| Crystal | Space group | Case | Method | Bond length r(H–Ga) at the defect centre (64-site cell, one-point Brillouin-zone sampling) [angstrom] |
|---|---|---|---|---|
| zinc-blende gallium antimonide | #216 | v_Sb-H_i associate, charge state 0, Cs symmetry | HSE06 at r2SCAN's lattice | 1.574 |